compound, space group, system, functional, remark, result
tantalum nitride (Ta5N6), "P6_3/mcm, No. 193", "F interstitial (F_i), most stable position, F coordination: 6 N + 2 Ta, F precursor: HF, by-product: H2", PBEsol on rescaled r2SCAN geometries, "not checked against measurements; the real crystal is probably full of vacancies, unlike this ideal one", solution energy (without zero-point energy) 2.98 eV; solution energy (with zero-point energy from r2SCAN) 2.94 eV
titanium aluminum nitride (Ti2AlN), "P6_3/mmc, No. 194", Nb-for-Al substitution (Nb_Al), PBEsol on r2SCAN geometries, not checked against measurements, solution energy (against bulk Nb and bulk Al) 1.30 eV
titanium boride (TiB2), "P6/mmm, No. 191", "F bound to the B vacancy, F coordination: 3 Ti + 4 B, incl. E_f of the B vacancy, μ_F from F2(g), μ_B from elemental B", r²SCAN, not checked against measurements, solution energy (without zero-point energy) 3.45 eV; solution energy (with zero-point energy) 3.50 eV
niobium silicide (NbSi2), "P6_222, No. 180", "Be-for-Si substitution (Be_Si), chemical-potential range limited by precipitation of the pure elements or by vacancies forming spontaneously, without other compounds as competing phases", RPBE on r2SCAN geometries, not checked against measurements, "solution energy (Nb-rich, Be from bulk Be) -0.08 eV; solution energy (Si-rich, Be from bulk Be) 0.71 eV"
vanadium nitride (V2N), "P-31m, No. 162", "Ag-for-vanadium substitution (Ag_V), chemical-potential range limited by precipitation of the pure elements or by vacancies forming spontaneously, without other compounds as competing phases", RPBE on r2SCAN geometries, not checked against measurements, "solution energy (V-rich, Ag from bulk Ag) 4.14 eV; solution energy (N-rich, Ag from bulk Ag) 2.87 eV"
amorphous Cu50Ta50 with one added K atom, -, "atom relaxed after insertion at the largest voids, unweighted mean over sites", PBEsol on r2SCAN geometries, not checked against measurements; a learned potential made the glass, solution energy (against bulk K) 4.24 eV; solution energy at the easiest hop's saddle (against bulk K) 5.67 eV
Pd2Si, P-62m, "Re on Pd's site, the lowest of the inequivalent sites", PBEsol on r2SCAN geometries, not checked against measurements, solution energy (against bulk Re and bulk Pd) 2.43 eV
Ta4N5, I4/m, interstitial Be, r²SCAN, not checked against measurements, solution energy (against bulk Be) 0.83 eV